{"compound": "CaCoOsO6", "space_group": "P312", "method": "r2SCAN+U shifted to the HSE06 gap", "ordinary refractive index at 589 nm": 2.98, "refractive index along the c axis at 589 nm": 3.55}
{"compound": "Na3DyBi2S6", "space_group": "C2/m", "method": "r2SCAN shifted to the HSE06 gap", "RI (λ = 589 nm, ⊥ ab plane)": 2.67, "refractive index at 589 nm for light polarized along a": 2.95, "index of refraction for b-polarized light (589 nm)": 2.96}